DFT results

crystal & symmetry & functional & remark & formation enthalpy [eV per atom] \\
\hline
La2Pd2Si3Ge & Amm2, orthorhombic & r2SCAN+SOC & doubtful: it includes the strain energy of another functional's geometry & -0.91 \\